Simulation summary

bare InP film surface, (110) orientation, reaction H2S → SH* + H* (dissociative adsorption), 1.47 nm² supercell | r2SCAN+rVV10 | TS distance between the H and P atoms that become bonded: 1.65 angstrom | TS distance between the S and In atoms that become bonded: 2.60 angstrom | TS bond length of the H–S bond that is cleaved: 1.81 angstrom | lower bound on the imaginary vibrational wavenumber of the transition state: 806 cm⁻¹